LiCeCuP2 (space group P3m1) by r²SCAN → mean Bader charge (Li) 0.85 e, mean Bader charge (Ce) 1.67 e, mean Bader charge (Cu) 0.22 e, mean Bader charge (P) -1.37 e
Mg2Ni3Ir (space group R-3m) by r²SCAN → mean Bader charge (Mg) 1.62 e, mean Bader charge (Ni) -0.50 e, mean Bader charge (Ir) -1.75 e